Formula	Symmetry	Case	Functional	Remark	EA [eV]
marrite (AgPbAsS3)	-	(001) surface, thickness t = 3.6 Å	WC	-	3.6
As2S2Se	-	P_{As} (site 2 of 2) in a sheet, 1 out of 8	DFT-PBEsol	doubtful	3.7
monoclinic magnesium cadmium zinc selenide Mg2CdZnSe4(010) surface	Cm	thickness t = 4.2 Å	DFT (LDA)	-	3.6
RhAsS	Pca21	(010) surface, 17.3 Å film	DFT (LDA)	-	4.9
YCuOSe	P4/nmm	(100) surface, 7.7 Å film	DFT-HSE06	-	2.2
MgZn2N2	P-3m1	(11-20) surface, 8.3 Å film	DFT-PBEsol	-	4.7
InHBr	C2/m	(001) surface, 4.5 Å film	rev-vdW-DF2	-	2.7
rhombohedral gold aluminum sulfide AuAlS2(11-20) surface	R-3m	thickness t = 12.3 Å	HSEsol	-	4.0
cubic barium osmium hydride Ba2OsH6(111) surface	Fm-3m	thickness t = 9.2 Å	DFT-r2SCAN	-	0.7
Ga2SSeTe	Cc	(010) surface, 13.7 Å film	DFT (LDA)	-	4.6
tetragonal sodium aluminum selenide NaAlSe2(110) surface	I-42d	thickness t = 11.7 Å	DFT-PBEsol	-	3.0
Ba2CdP2	Cmc21	(100) surface, 4.4 Å film	DFT-PBEsol	-	1.4
KAlTi2O6	C2/c	(010) surface, 11.4 Å film	DFT-PBEsol	-	2.9
Li4SSe	P4/mmm	(101) surface, 13.4 Å film	DFT-PBEsol	-	1.4
Ba2CaS3	Immm	(100) surface, 4.3 Å film	DFT-PBEsol	-	1.7
trigonal AgGaP2Se6	P-31c	ultrathin sheet, layer count 2	rev-vdW-DF2	-	4.9